Compound & Symmetry & Case & Functional & Remark & Average electron effective mass [m_e] & expt. \\
\hline
HfSeS & P-3m1 & -1.5% isotropic strain within the (0001) plane & r2SCAN+rVV10 & - & 0.48 & - \\
BaPbTi$_{2}$O$_{6}$ & Pm & biaxially strained by -1.5% in the (001) plane, cell otherwise fixed & DFT-PBEsol & - & 0.69 & - \\
La$_{2}$Sc$_{2}$N$_{3}$F$_{3}$ & Pm & - & DFT-PBEsol & - & 0.92 & - \\
Cs5AgTe3 & P-62m & - & DFT-PBEsol & - & 0.29 & - \\
W3MoTe8 & P-6m2 & +3% biaxial strain in the (0001) plane, other dimensions held & DFT (LDA) & - & 0.73 & - \\
In2GaAlO6 & R3 & +1.6% biaxial strain in the (0001) plane & WC & - & 0.18 & - \\
silica & Cc & uniaxial [010] strain of -1.2% & DFT (r2SCAN) & - & 0.55 & SiO2 (amorphous): electron mass = 0.5 m_e (film, tunnelling effective mass, thermally grown thin oxide, Fowler-Nordheim tunnelling) \\
Al$_{5}$BN$_{6}$ & P3m1 & - & DFT-PBEsol & - & 0.35 & - \\
15R-zinc sulfide & - & -3.6% axial strain along [11-20] at fixed cross-section & DFT-PBE & - & 0.17 & unstrained ZnS (phase not stated): electron mass = 0.28 m_e (at Γ) \\
K$_{2}$TaSbO$_{6}$ & P4/mmm & - & DFT (r2SCAN) & - & 0.26 & - \\
ScAl3O6 & R3 & - & DFT (r2SCAN) & - & 2.58 & - \\
h-BN & P63/mmc & +3% uniaxial strain along [0001] & non-SCC DFTB+LJ (tight binding) & - & 0.60 & - \\
Mg3Cd2Zn3S8 & Cmm2 & on the lattice of Mg3Cd2Zn3Se8 & DFT-PBEsol & - & 0.17 & - \\
BaPb$_{2}$S$_{3}$ & P-3m1 & - & AM05 & - & 0.24 & - \\
ordered WS$_{0.75}$Se$_{1.25}$ & P3m1 & -1% isotropic strain within the (0001) plane & PBE+D3(BJ) & - & 0.48 & - \\
rhombohedral lanthanum aluminate & - & - & DFT (r2SCAN) & - & 0.71 & - \\
MgCdGa$_{4}$O$_{8}$ & F-43m & - & rSCAN & - & 0.25 & - \\
Cs2TlBiF6 & Fm-3m & - & AM05 & - & 0.48 & - \\
sodium disilicate & Ccc2 & +1% isotropic strain within the (001) plane & DFT-PBE & - & 0.51 & - \\
YScTa$_{2}$O$_{8}$ & P2 & uniaxial [010] strain of +0.8% & DFT-PBE & doubtful & 1.79 & - \\
ZnHfSi$_{2}$O$_{7}$ & C2 & - & mBJ & - & 0.68 & - \\
NaLiIr$_{2}$O$_{4}$ & P2/m & - & PBEsol+U & doubtful & 1.11 & - \\
Mg$_{3}$Se$_{2}$S & Imm2 & - & DFT (LDA) & - & 0.20 & - \\
α-lead fluoride & Pnma & - & DFT-PBE & doubtful & 0.94 & - \\
t-zirconia & - & -2.4% isotropic strain within the (110) plane & DFT-PBE & - & 0.77 & - \\
Na$_{3}$BiSe$_{3}$ & P2$_{1}$3 & - & DFT (LDA) & - & 0.87 & - \\
Sr$_{3}$HfZr$_{2}$O$_{9}$ & P4/mmm & uniaxial [001] strain of +2% & DFT-PBEsol & - & 0.49 & - \\
CsCu2I3 & Cmcm & - & DFT-PBE & - & 0.28 & - \\
BiGaO$_{3}$ & R3c & biaxially strained by -2.25% in the (0001) plane, cell otherwise fixed & DFT-PBEsol & - & 0.56 & - \\
Cu$_{2}$ZnHfSe$_{4}$ & I-42m & - & DFT-PBEsol & doubtful & 0.56 & - \\
NaMg$_{4}$LaP$_{4}$ & P2/m & - & DFT-PBEsol & - & 0.42 & - \\
La3YSc4O12 & Im-3m & - & DFT (LDA) & - & 0.62 & - \\